Formula	Space group	Functional	Result
tetragonal Au₃IrSc₄	P4/mmm	r2SCAN	shortest Sc–Ir distance 2.82 Å; shortest Sc–Au distance 2.91 Å
KGdGe2O6	C2/c	r2SCAN	shortest Ge–O distance 1.72 Å; shortest Gd–O distance 2.21 Å; shortest K–O distance 2.76 Å
tetragonal GaZn	P4/mmm	r2SCAN	shortest Zn–Ga distance 2.81 Å
orthorhombic La₃GeC	Pmc2₁	r2SCAN	shortest La–C distance 2.54 Å; shortest La–Ge distance 3.25 Å
monoclinic In₃KCl₆	P2₁/c	r2SCAN+rVV10	shortest In–Cl distance 2.51 Å; shortest K–Cl distance 3.05 Å
tetragonal PdRhRu	P4/nmm	r2SCAN	shortest Ru–Rh distance 2.65 Å; nearest-neighbour spacing d(Pd–Pd) 2.69 Å
orthorhombic PdNi₂Si	Cmcm	r2SCAN	shortest Ni–Si distance 2.29 Å; shortest Pd–Si distance 2.42 Å
monoclinic TaCoLaBaO₆	Cm	r2SCAN+U	shortest Ta–O distance 1.95 Å; shortest Co–O distance 2.10 Å; shortest La–O distance 2.43 Å; shortest Ba–O distance 2.61 Å